Computed values

Tl5Br3I2 in C2/m, neutral Tl vacancy (next to 4 Br, 2 I and 1 Tl), 30-atom cell by DFT (r2SCAN) → mean outward shift of the defect site's first shell of neighbours 0.043 Å, largest shift of a host atom 0.188 Å
La1 N2 O1 Ta1 in Pmc2_1, orthorhombic, point defect Va_N (q = 0) (5-fold site), 40-atom cell, μi = μi(pure element) by DFT (PBEsol) → formation energy 3.34 eV